RPBE predicts that Cu_Al at the coincidence-site-lattice interface between Al-terminated θ-CuAl2(001) and Ta-terminated WC-type TaN(0001) (TaN strained 0.1% and -3.7% to fit a 3:15 surface-cell match at 15°, antisite density one per 1.08 nm²) (remark: not checked against measurements; an idealized interface, with no sites tried inside the TaN) has an E_seg at the most stable segregation site, relative to a substitutional site in bulk CuAl2 (negative if bound) of -0.41 eV.
r²SCAN gives a Zn_Al substitutional defect at the Σ5 (310)[001] symmetric tilt GB in CuAl2 (θ) (solute on the Al site 2.2 Å away from the interface plane, boundary area of 0.91 nm² per solute atom) (remark: not checked against measurements) a solute segregation energy, referenced to a substitutional site in bulk CuAl2 (negative values favour segregation) of -0.06 eV.